First-principles data

Within r²SCAN+rVV10, AgAlSeTe in #24 is found to have a pressure coefficient of the band gap dE_g/dP of 37.1 meV/GPa, a theoretical volume deformation potential of the band gap a_V of -1.99 eV, a theoretical logarithmic volume derivative of the minimum direct bandgap of -1.99 eV and a hydrostatic bulk modulus of 53.5 GPa.